| Crystal | Symmetry | Case | Method | Remark | Result |
|---|---|---|---|---|---|
| zinc-blende ZnS(110), with one H2S for each top Zn, a third of them split into SH and H | - | band of the S-H stretch of weakly hydrogen-bonded SH bonded to three Zn (2 modes per cell), 1.2 nm² cell | r²SCAN+rVV10 | rough for a hydrogen-bonded group | ν_anh (Morse estimate) 2444 cm⁻¹ |
| HfB2 (hafnium diboride) | No. 191 | interstitial oxygen atom, in equilibrium with H2O and H2 at 1 bar each, compound phases excluded | r²SCAN+rVV10 on rescaled r²SCAN geometries | not checked against measurements | common logarithm of the equilibrium O-to-host atom ratio in solid solution at 100 °C -57.9; common logarithm of the equilibrium O-to-host atom ratio in solid solution at 400 °C -33.2; common logarithm of the equilibrium O-to-host atom ratio in solid solution at 800 °C -21.6 |
| bare α-quartz SiO2(0001) closed by siloxane bridges | - | etch step (*O)2SiF2 + HF(g) + NH3(g) → (*O)SiF3 + *OH + NH3(g) (HF breaking the Si-O back bond, with NH3 as the proton's relay; once the site has reacted with 2 HF), cell area 1.44 nm² | RPBE//r²SCAN+rVV10 | r2SCAN+rVV10 missed its lab check on barriers; a barrierless path may exist; a higher saddle may lie on the way; the saddle covers only a later part of the step | Ea from the start of the path 0.14 eV; ETS (relative to separated reactants) -0.32 eV |
| Ti2N (dititanium nitride) | No. 136 | interstitial chlorine atom, a further low-energy site, Cl surrounded by 6 Ti and 2 N, offset 1.77 Å from the closest undisplaced Ti position | r²SCAN+rVV10 on rescaled r²SCAN geometries | not checked against measurements; the lowest interstitial has a host atom off its site, which may take a high barrier to reach | energy relative to r2SCAN's most stable site (Cl next to 6 Ti, host N displaced off the lattice sites), without zero-point energy 0.08 eV |
| Ge4Se3S | No. 2 | germanium-site titanium, at the 2i position of the ordered alloy, a site surrounded by 1 S and 2 Se atoms at 2.53 Å on average | DD-RSH-CAM | unreliable, as a larger cell changes the relaxation energy greatly; this method missed its lab check on levels | structural relaxation energy after a defect of charge +1 captures an electron 0.21 eV; average phonon energy ⟨ħω⟩ for electron trapping at a defect of charge +1 28 meV |
| diamond cubic Si | Fd-3m | In on Si's site next to S on Si's site, in its lowest form at each charge | DFT (r2SCAN) | - | V_rel (q = 0) 10.0 Å^3; dE_f/dε for biaxial strain in the (001) plane, tension positive, q = 0 -76 meV/%; minimum ∂E_form/∂ε over orientations, uniaxial tension along [110] with lateral relaxation, charge state 0 -54 meV/%; maximum ∂E_form/∂ε over orientations, uniaxial tension along [110] with lateral relaxation, charge state 0 -18 meV/% |
| bare β-Si3N4(10-10) | - | recoil ejection of Si from the surface, outward normal impulse on the silicon atom, bound to the surface via 4 nitrogen neighbors and recessed 0.55 Å from the highest atom, 1.32 nm² simulation cell at 0 K | DFT (r2SCAN) | not checked against measurements | neutral Si removal energy at frozen geometry 13.46 eV |
| an extra He atom in amorphous Ta36Si14N50 | - | in one cell, at the highest saddle of the easiest endless path, with nearby atoms Si 1.85, N 1.93, N 2.03, Si 2.11, Ta 2.63, Ta 2.69 Å away, without zero-point energy | PBEsol on rescaled r²SCAN geometries | not checked against measurements; for H in metallic glasses such barriers are mostly above the measured ones; a learned potential made the glass | solution energy plus diffusion barrier per atom, from He gas 2.51 eV |
| ferroelectric lithium metatantalate | No. 161 | interstitial platinum atom | r²SCAN with HSE06 band edges | a lower state may be missing; such peaks were too low in GaN | photoluminescence peak energy for radiative recombination of a valence-band hole with the defect in charge state 0 1.67 eV |
| aqueous cleavage of the Si-H bond of Si(OH)-H on an edge of a ten-atom cage cut from silicon and capped with H, as on a (100) face (a cluster model of silicon) by acid hydrolysis with H3O⁺ | - | adduct-free direct pathway, 1 M etchant, 3 added explicit waters | PBE0-D3(BJ)/SMD//B3LYP-D4 | this method missed its lab check; the change with temperature is unreliable; probably too high, as the hydronium must stay beside the bond | log₁₀(k_TST/s⁻¹) per bond (80 °C, [etchant] = 1 M) -5.2; log₁₀(k_TST/s⁻¹) per bond (160 °C, [etchant] = 1 M) -3.5 |
| a-InGaZnO (In:Ga:Zn = 1:4:1) | - | O atom (bonded to 3 Ga; 3.82 Å from the defect) at an O vacancy holding one H (charge -1; as H on metal; the missing O was bonded to 2 Ga and 1 Zn; nearest metals Ga at 1.3 Å, Ga at 1.7 Å, Zn at 2.1 Å, Ga at 3.0 Å and Ga at 3.5 Å) | LAK on r²SCAN geometries | such values missed their lab check; a learned potential made the glass; metals trap two of the electrons, and in HSE06 such forms are almost never as stable as charge +1 | ¹⁷O quadrupole coupling C_Q (eQV_zz/h) 6.16 MHz |
| perovskite BaZrO3 with 1 Zn and 2 Nb both substituting for Zr per 8 formula units | - | lowest-energy configuration found, relaxed to zero stress, space group P4/m | DFT (PBEsol) | not checked against measurements | softest optical mode frequency at Γ (40 atoms per cell, LO-TO splitting not included) 35 cm⁻¹; ω_max(Γ) (optical modes, 40-atom cell, no LO-TO splitting) 802 cm⁻¹ |
| parallel-plate capacitor of wurtzite-type Al0.67Sc0.33N(0001) with both W(110) plates grounded | - | 8 cation planes thick, ordered alloy with zigzag chains of the rarer cation, bcc W strained to fit the film, abrupt single-domain model, with 1/3 N removed for each outermost cation at its top interface, polarized toward the top interface, at the interface that the polarization points away from | r²SCAN+rVV10 | not checked against measurements | interface distance d from the film's terminal cations to the electrode's first atomic layer 2.57 Å; corrugation of the electrode plane nearest the film 0.26 Å; net charge of the nearer electrode half by Bader partitioning, normalised to interface area 3.26 e/nm²; avg. Bader charge, outermost film N -2.01 e; furthest extent of the film's nitrogen beyond its last cation layer towards the electrode 0.91 Å |
| sapphire (aluminium oxide) | - | silicon–chlorine complex (Si(Al)–Cl(O)), charge -1, spin 1/2, about C1 symmetry, nucleus: O with 4 Al at 1.87 to 1.98 Å, 2.72 Å from the atom with the most spin | r²SCAN on HSE06 geometries | in a test radical the isotropic part was over 25% off the all-electron value | a_iso(¹⁷O) -23.2 MHz; ¹⁷O anisotropic hfi parameter (A∥ − a)/2 -2.85 MHz |
| gas-phase protolysis MnCp2 + HCOOH → Mn(HCOO)Cp + CpH | - | - | transition-state theory with Eckart tunneling on PW6B95-D3(BJ)//ωB97X-D3(BJ) | the same calculation in ωB97M-V missed its lab check on rates; a ground state's spin is unsure | common logarithm of the high-pressure limiting rate coefficient in cm³ molecule⁻¹ s⁻¹ at 100 °C -14.9; common logarithm of the high-pressure limiting rate coefficient in cm³ molecule⁻¹ s⁻¹ at 200 °C -14.8; common logarithm of the high-pressure limiting rate coefficient in cm³ molecule⁻¹ s⁻¹ at 300 °C -14.7; common logarithm of the high-pressure limiting rate coefficient in cm³ molecule⁻¹ s⁻¹ at 400 °C -14.6 |
| amorphous In-Zn oxide (In:Zn = 1:3) | - | O atom (bonded to 2 In and 2 Zn; 2.10 Å from the defect) at an O vacancy holding two H (charge 0; as two H on metals; the missing O was bonded to 3 In and 1 Zn; nearest metals In at 1.7 Å, Zn at 2.3 Å, In at 2.4 Å, In at 2.7 Å and In at 3.6 Å) | DFT (r2SCAN) | such values missed their lab check; a learned potential made the glass; the sign means little, as η is near 1 | ¹⁷O quadrupole coupling C_Q (eQV_zz/h) -2.43 MHz; η (EFG) 0.93 |
| amorphous Ga-Zn oxide (Ga:Zn = 5:1) | - | O atom (bonded to 2 Ga; 3.06 Å from the defect) at interstitial H (charge -1; as H on metal; nearest metals Ga at 1.7 Å, Ga at 1.8 Å, Ga at 2.8 Å, Ga at 3.0 Å and Ga at 3.6 Å) | LAK on r²SCAN geometries | such values missed their lab check; a learned potential made the glass; usually not the lowest form at this charge; includes a lasting rearrangement of the glass; the sign means little, as η is near 1 | ¹⁷O quadrupole coupling C_Q (eQV_zz/h) -4.13 MHz |
| hexagonal La2O3(0001) with no adsorbed species | - | etch step HBr(g) → Br (on 2 La) + H (on 1 O), with the surface's La-O formed (HBr splitting its H-Br bond, starting over La and O), 1.20 nm² supercell | r²SCAN+rVV10 | - | zero-point energy contribution to the adsorption energy prior to reaction 0.04 eV; ZPVE correction to ΔE_rxn (product relative to separated reactants) 0.16 eV |
| Zn4SeS3 | No. 215 | zinc-site carbon, atomically ordered alloy | DFT (r2SCAN) | - | unpaired-electron count n_unp at a net charge of +2 0.0; unpaired-electron count n_unp at a net charge of +1 1; unpaired-electron count n_unp at a net charge of 0 0.0; unpaired-electron count n_unp at a net charge of -1 1; unpaired-electron count n_unp at a net charge of -2 0.0; μ_C in the PAW sphere at defect charge state q = +1 0.42 Bohr magnetons |
| reaction Co(Me-amd)2* + H* → Co(Me-amd)* + HMe-amd* on Co(0001) | - | HMe-amd: N,N'-dimethylacetamidine, Me-amd: N,N'-dimethylacetamidinate | RPBE//rev-vdW-DF2 | this method puts whole depositions too far uphill | energy of reaction with all species adsorbed separately -0.04 eV |
| MgO (magnesia) | - | magnesium-site osmium, N↑ − N↓ equivalent to 0 μB at q = 0 and 1 μB at q = -1 | DFT (r2SCAN) | from an extrapolated curve; such barriers missed their lab check, and real ones can be far lower | classical electron capture barrier at charge 0 from the configuration coordinate diagram 0.41 eV; Marcus electron-capture barrier, q = 0 0.40 eV; activation barrier for capture of a hole at charge -1, Marcus model 2.33 eV |
| CdTe (cadmium(II) telluride) | - | cadmium-site lithium, each chemical potential set to the energy per atom of the pure element | rev-vdW-DF2 with HSE06 band edges | not checked against measurements | defect formation energy E^f for a mid-gap Fermi level -0.59 eV; lowest-formation-energy charge state at midgap -1 e |
| BaSnO3 (barium tin oxide) | No. 221 | cubic perovskite, [100] uniaxial-stress tensile loading, transverse and shear stresses relaxed | DFT (r2SCAN) | past the first instability in r2SCAN | d_min(Sn–O) at peak stress (neighbor pairs of the unstrained lattice) 1.99 Å; maximum Sn–O bond length at peak stress (bonds as defined in the unstrained crystal) 2.53 Å; d_min(Ba–O) at peak stress (neighbor pairs of the unstrained lattice) 2.82 Å; maximum Ba–O bond length at peak stress (bonds as defined in the unstrained crystal) 3.22 Å |
| substitutional S_Sc at the coincidence boundary between Al3Sc (111) and N-terminated wz-AlN (000-1) | - | solute coverage 1 atom per 1.16 nm², 4:13 coincidence cell, 13.9° rotation, AlN strained 3.2% and 3.2% | DFT (r2SCAN) | this method missed its lab check; an idealized interface, with no sites tried inside the AlN; the conductor would break within itself first; the fracture surfaces are metastable; includes a transfer of charge that parted faces wouldn't have | ΔW_sep per solute atom (Rice-Wang), solute on the AlN fracture surface, negative for embrittlement 0.55 eV; change in work of separation per unit area, solute on the AlN fracture surface 0.08 J/m2 |
| luzonite Ga3AlAs4 | P-43m | Zn on Ga's site, an ordered alloy | DD-RSH-CAM | - | Zn–As nearest-neighbour bond length for charge -1 2.46 Å; off-centre displacement of the Zn atom at charge -1 0.00 Å |
| amorphous Si2N2O with 1.7 NH2, 3.4 OH and 3.4 NH per nm², after adsorbing 3.4 HF per nm² | - | removal of one surface atom as H2O(g), 1.18 nm² cell | rev-vdW-DF2//r²SCAN+rVV10 | not checked against measurements; a rebuilt layer, which a real surface needn't reach; an upper bound; one patch of a glass that a learned potential made; the starting surface has a lower form | lowest removal energy found among the sites, with any ligands supplied by the surface 1.24 eV |
| monoclinic ZrO2 | P21/c | Ge on Zr's site next to Ta on Zr's site, charge 0, spin 1/2, about C1 symmetry, nucleus: O with 1 Ge at 1.84 Å and 2 Zr at 2.12 to 2.16 Å, 1.84 Å from the atom with the most spin | hybrid DFT (HSE06) | this charge is never the stable one | local p-channel spin population (PAW-sphere projection) 0.064 electrons |
| HfZrO4 | Pc | Si on Hf's site next to a vacancy of O, polar orthorhombic phase, Hf and Zr in alternate (001) planes, charge +1, spin 1/2, on the O site with 2 Hf and 2 Zr at a mean 2.19 Å, about C1 symmetry | PBEsol on HSE06 geometries | this charge is never the stable one | sum of Hf atomic spin populations 0.28 electrons; sum of O atomic spin populations 0.31 electrons; sum of Si atomic spin populations 0.00 electrons; sum of Zr atomic spin populations 0.41 electrons |
| Ge(111), with one H on each top Ge atom | - | etch step (*Ge)GeH2(OH) + HF(g) → *GeH + GeH2F(OH)(g) (HF breaking the last Ge-Ge back bond), 1.25 nm² cell | HSE06-D3(BJ)//r²SCAN+rVV10 with a ωB97M-V cluster correction | not checked against measurements | energy change on adsorption of the intact reactant (negative if bound) -0.49 eV; net energy change from isolated reactants to isolated products -0.05 eV; energy of the adsorbed products relative to the separated reactants -0.30 eV; desorption energy of the gas-phase product 0.26 eV |
| the reaction SiHCl3* → SiCl3* + H* on Ni/Si-terminated NiSi(010) (axes b < a < c) | - | - | harmonic transition-state theory on optB88-vdW//rev-vdW-DF2 | the same calculation in rev-vdW-DF2 missed its lab check on barriers | log10 of the forward rate constant in s⁻¹ at 200 °C 12.5; log10 of the forward rate constant in s⁻¹ at 300 °C 12.5; log10 of the forward rate constant in s⁻¹ at 400 °C 12.5; log10 of the site-normalized backward rate constant in s⁻¹ at unit coverages, 300 °C 7.1; log10 of the reactive sticking probability at 300 °C 0.0 |
| amorphous Ga-Zn oxide (Ga:Zn = 2:1) | - | O atom (of a hydroxyl; neighbours Ga at 1.89 Å (which has 4 O), Ga at 2.14 Å (5 O); H at 0.979 Å; 0.98 Å from the defect) at interstitial H (charge +1; as a hydroxyl; nearest metals Ga at 2.3 Å, Ga at 2.6 Å, Ga at 2.7 Å, Ga at 3.1 Å and Ga at 3.3 Å) | DFT (r2SCAN) | such values missed their lab check; a learned potential made the glass; includes a lasting rearrangement of the glass; the sign means little, as η is near 1 | ¹⁷O quadrupole coupling C_Q (eQV_zz/h) 6.23 MHz; η (EFG) 0.86 |
| OH-terminated amorphous InGaZnO4 (6.9 OH nm⁻²) | - | band of the Mo-O stretch of O bonded to Mo (one mode per cell) at the reacting site after the step O-MoO2Cl* + H2O → O-MoO2(OH)* + HCl (earlier: MoO2Cl2 binds at O-H and loses Cl as HCl), 1.2 nm² surface cell | r²SCAN+rVV10 | such values missed their lab check in r2SCAN+rVV10; one small patch, and a learned potential made the glass; the product may have lower forms | harmonic wavenumber 976 cm⁻¹; harmonic frequency with H replaced by D 977 cm⁻¹ |